First-principles data

compound	space group	functional	result
NiFeTe3	P-6c2	r2SCAN	electrons per atom (filled shells, Te 5p) 4.3; band centre from the Fermi level (filled shells, Te 5p) -3.56 eV
Ca2IBr3	P-3m1	r2SCAN+rVV10	electrons per atom (filled shells, I 5p) 5.7; band centre from the valence band top (filled shells, I 5p) -0.76 eV; electrons per atom (filled shells, Br 4p) 5.7; band centre from the valence band top (filled shells, Br 4p) -1.58 eV
BaMn4Sb12	Im-3	r2SCAN+rVV10	electrons per atom (filled shells, Sb 5p) 3.5; band centre from the Fermi level (filled shells, Sb 5p) -3.23 eV
Li2AgCuS2	Ibam	r2SCAN	electrons per atom (filled shells, Ag 4d) 9.9; band centre from the valence band top (filled shells, Ag 4d) -3.51 eV; electrons per atom (filled shells, Cu 3d) 9.7; band centre from the valence band top (filled shells, Cu 3d) -1.64 eV; electrons per atom (filled shells, S 3p) 5.2; band centre from the valence band top (filled shells, S 3p) -3.09 eV
C11H19ClNNbOSi	P-1	r2SCAN+rVV10	electrons per atom (filled shells, N 2p) 3.7; band centre from the valence band top (filled shells, N 2p) -2.15 eV; electrons per atom (filled shells, H 1s) 0.7; band centre from the valence band top (filled shells, H 1s) -4.75 eV; electrons per atom (filled shells, Nb 4d) 3.1; band centre from the valence band top (filled shells, Nb 4d) -2.81 eV
NaSrAlH6	F-43m	r2SCAN	electrons per atom (filled shells, Al 3p) 2.4; band centre from the valence band top (filled shells, Al 3p) -3.36 eV; electrons per atom (filled shells, H 1s) 1.4; band centre from the valence band top (filled shells, H 1s) -2.53 eV
TlLaSnBr6	P-31c	r2SCAN+rVV10	electrons per atom (filled shells, Sn 5s) 2.0; band centre from the valence band top (filled shells, Sn 5s) -4.92 eV; electrons per atom (filled shells, Sn 5p) 1.4; electrons per atom (filled shells, Br 4p) 5.4; band centre from the valence band top (filled shells, Br 4p) -2.31 eV
Gd2W4O15	P21/c	r2SCAN	electrons per atom (filled shells, Gd 5d) 1.1; band centre from the valence band top (filled shells, Gd 5d) -2.71 eV; electrons per atom (filled shells, Gd 4f) 7.0; band centre from the valence band top (filled shells, Gd 4f) -1.80 eV; electrons per atom (filled shells, W 5d) 3.1; band centre from the valence band top (filled shells, W 5d) -3.47 eV
PdAu4Zn3	I4/mmm	r2SCAN	electrons per atom (filled shells, Pd 4d) 9.5; band centre from the Fermi level (filled shells, Pd 4d) -2.56 eV; electrons per atom (filled shells, Au 5d) 9.8; band centre from the Fermi level (filled shells, Au 5d) -4.91 eV; electrons per atom (filled shells, Zn 3d) 10; band centre from the Fermi level (filled shells, Zn 3d) -7.73 eV
ScZrPd2	P4/mmm	r2SCAN	electrons per atom (filled shells, Sc 3d) 1.7; band centre from the Fermi level (filled shells, Sc 3d) -2.45 eV; electrons per atom (filled shells, Zr 4d) 2.9; band centre from the Fermi level (filled shells, Zr 4d) -2.49 eV; electrons per atom (filled shells, Pd 4d) 9.2; band centre from the Fermi level (filled shells, Pd 4d) -3.80 eV
BaScBSe4	P21/m	r2SCAN	electrons per atom (filled shells, Ba 5p) 6.0; band centre from the valence band top (filled shells, Ba 5p) -13.44 eV; electrons per atom (filled shells, Sc 3d) 1.6; electrons per atom (filled shells, B 2p) 2.3; electrons per atom (filled shells, Se 4p) 4.7; band centre from the valence band top (filled shells, Se 4p) -2.77 eV
Nb2Ru2Zn	Cmcm	r2SCAN	electrons per atom (filled shells, Nb 4d) 4.2; band centre from the Fermi level (filled shells, Nb 4d) -2.75 eV; electrons per atom (filled shells, Ru 4d) 7.4; band centre from the Fermi level (filled shells, Ru 4d) -2.69 eV; electrons per atom (filled shells, Zn 3d) 9.9; band centre from the Fermi level (filled shells, Zn 3d) -7.01 eV
AgPbBrCl2	P21/m	r2SCAN+rVV10	electrons per atom (filled shells, Ag 4d) 9.9; band centre from the valence band top (filled shells, Ag 4d) -2.13 eV; electrons per atom (filled shells, Pb 6s) 2.0; band centre from the valence band top (filled shells, Pb 6s) -6.38 eV; electrons per atom (filled shells, Pb 6p) 1.3; electrons per atom (filled shells, Br 4p) 5.5
LaCoCuAl5	Imm2	r2SCAN	electrons per atom (filled shells, Cu 3d) 9.7; band centre from the Fermi level (filled shells, Cu 3d) -4.22 eV; electrons per atom (filled shells, Al 3p) 2.2; band centre from the Fermi level (filled shells, Al 3p) -3.49 eV
U3Pt3Sb4	I-43d	r2SCAN	electrons per atom (filled shells, Sb 5s) 1.5; band centre from the valence band top (filled shells, Sb 5s) -9.50 eV; electrons per atom (filled shells, Sb 5p) 3.3; band centre from the valence band top (filled shells, Sb 5p) -2.99 eV
SrGa2Ge2	Pnma	r2SCAN	electrons per atom (filled shells, Ga 4s) 1.1; band centre from the Fermi level (filled shells, Ga 4s) -7.24 eV; electrons per atom (filled shells, Ga 4p) 2.2; band centre from the Fermi level (filled shells, Ga 4p) -4.22 eV; electrons per atom (filled shells, Ge 4s) 1.3; band centre from the Fermi level (filled shells, Ge 4s) -8.99 eV